Computed values

r2SCAN+rVV10 gives a top Ga atom (originally bonded to 6 F) carrying 1 NMe2 (the surface has 1 F fewer) on GaF3(01-12) at its sixfold site (2.01 nm² cell) (remark: a state may be metastable) a Bader charge of the Ga atom of 2.08 e, a total Bader charge of the ligands of -0.34 e, an outward displacement of the Ga atom of -0.03 Å, a length of the Ga atom's shortest bond to the surface of 1.91 Å and a number of the Ga atom's remaining bonds to the surface of 5.